Formula  Case  Functional  Remark  ⁷¹Ga QCC (C_Q) [MHz]
non-crystalline Ga-Zn oxide of metal composition Ga:Zn = 5:1  Ga atom (bonded to 4 O; 3.84 Å from the defect) at interstitial H (charge -1; as H on metal; nearest metals Ga at 1.6 Å, Ga at 2.3 Å, Ga at 2.8 Å, Ga at 2.9 Å and Zn at 3.0 Å)  LAK on r2SCAN geometries  such values missed their lab check; a learned potential made the glass; usually not the lowest form at this charge  16.0